With r²SCAN, we obtain for CuGe<sub>3</sub> (Cmcm) a calculated band gap of 0.00 eV.
With r²SCAN+rVV10, we obtain for CTeO<sub>5</sub> (P-1) a calculated least direct gap of 1.13 eV.
With r²SCAN+rVV10, we obtain for PtGa<sub>2</sub>Te<sub>4</sub> (P2<sub>1</sub>/m) a calculated band gap of 0.00 eV.
With r²SCAN+rVV10, we obtain for Cu<sub>5</sub>AlO<sub>3</sub>S (P-3m1) a density of 5.63 g/cm³, an energy above competing phases of 124 meV/atom and a cohesive energy of 4.66 eV/atom.
Calculations on Zr3PtB3 (P2/m) with r²SCAN yield a density of 8.76 g/cm³, an energy above competing phases of 64 meV/atom, a cohesive energy of 6.87 eV/atom and a states at Fermi level of 0.36 per eV per atom.
Calculations on TiVO2 (P-6) with HSE06 yield a volume of 10.3 Å³/atom.
With r²SCAN+rVV10, we obtain for TiAuP (C2/m) a density of 9.38 g/cm³, an energy above competing phases of 74 meV/atom, a cohesive energy of 4.91 eV/atom and a states at Fermi level of 0.49 per eV per atom.
With r²SCAN, we obtain for Ti3CuC2 (P63/mmc) a volume of 12.0 Å³/atom.
Calculations on NiCu<sub>2</sub>GeP<sub>4</sub> (P2<sub>1</sub>) with r²SCAN+rVV10 yield a density of 5.12 g/cm³, an energy above competing phases of 61 meV/atom, a cohesive energy of 4.11 eV/atom and a states at Fermi level of 0.18 per eV per atom.
Calculations on BaCa<sub>2</sub>CuFe<sub>2</sub>O<sub>7</sub> (P4/mmm) with r²SCAN+U yield a volume of 12.4 Å³/atom.
With r²SCAN, we obtain for KBa2SrCrTiRu2O12 (R3m) a volume of 12.9 Å³/atom.
With r²SCAN, we obtain for BaGe<sub>2</sub>NbN<sub>5</sub> (P2<sub>1</sub>/c) a volume of 15.5 Å³/atom.
Calculations on RbCr<sub>2</sub>OsO<sub>6</sub> (P6<sub>3</sub>22) with r²SCAN+U (remark: the magnetic order is undecided) yield a net magnetic moment of 0.00 μB/atom.
With r²SCAN+rVV10, we obtain for ZrWO<sub>5</sub> (P-1) a formation energy of -2.93 eV/atom.
With r²SCAN+rVV10, we obtain for SnGeSiS<sub>6</sub> (P1) a volume of 23.2 Å³/atom.
Calculations on V<sub>3</sub>CS<sub>2</sub> (R-3m) with PBEsol yield a calculated band gap of 0.00 eV.
Calculations on a (101)-oriented surface of As<sub>4</sub>Te<sub>4</sub> (P2<sub>1</sub>/c) with r²SCAN+rVV10 yield a surface energy of 0.22 J/m2.
With r²SCAN+rVV10, we obtain for BiMoSbSe<sub>5</sub> (P1) a formation energy of -0.47 eV/atom.
Calculations on NbPd<sub>3</sub>Te<sub>3</sub> (Pnma) with r²SCAN+rVV10 yield a density of 8.77 g/cm³, an energy above competing phases of 35 meV/atom, a cohesive energy of 4.38 eV/atom and a states at Fermi level of 0.47 per eV per atom.
With a learned potential, on a structure that the potential relaxed and DFT didn't, we obtain for Si<sub>2</sub>O<sub>3</sub>S (Cmcm) a volume by a learned potential, on a structure that it relaxed and DFT didn't of 16.75 Å³ per atom, a formation energy by a learned potential, on a structure that it relaxed and DFT didn't of -2.511 eV per atom and an energy above rivals by a learned potential, on a structure that it relaxed and DFT didn't of 77 meV per atom.
With r²SCAN, we obtain for Co<sub>2</sub>In<sub>2</sub>Si<sub>3</sub> (P4/nmm) a formation energy of -0.23 eV/atom.
With PBEsol, we obtain for Co<sub>3</sub>Cu<sub>5</sub> (R-3m) a volume of 10.9 Å³/atom.
With r²SCAN+rVV10, we obtain for CoIn<sub>2</sub>Te<sub>4</sub> (P3m1) a formation energy of -0.24 eV/atom.
With r²SCAN+U, we obtain for CuAuCrO<sub>5</sub> (P2<sub>1</sub>/m) a largest atomic moment of 0.85 μB, a magnetisation of 0.00 T and a lead of parallel spins over the best other order of -12 meV per magnetic atom.
Calculations on the (101) surface of K3Na2SiP3 (P21/c) with r²SCAN yield an ionization energy of 2.36 eV.
Calculations on EuTa<sub>2</sub>S<sub>6</sub> (C2/c) with r²SCAN yield a density of 5.82 g/cm³, an energy above competing phases of 95 meV/atom, a cohesive energy of 5.29 eV/atom and a states at Fermi level of 0.22 per eV per atom.
With r²SCAN, we obtain for antifluorite sodium oxide a shear modulus of 35 GPa and a Young's modulus of 85 GPa.
Calculations on BaCe2O2N2 (R-3m) with HSE06 yield a calculated least direct gap of 2.06 eV.
Calculations on NiIn2Sb3 (P2) with r²SCAN+rVV10 yield a volume of 28.5 Å³/atom.
Calculations on PdSnGe (C2/m) with r²SCAN yield a volume of 20.8 Å³/atom.
Calculations on AcSbS3 (P212121) with r²SCAN+rVV10 yield a density of 5.57 g/cm³, an energy above competing phases of 11 meV/atom and a cohesive energy of 4.60 eV/atom.
Calculations on a (141)-oriented surface of VFe<sub>2</sub>B<sub>4</sub> (Immm) with r²SCAN yield a surface energy of 2.59 J/m2.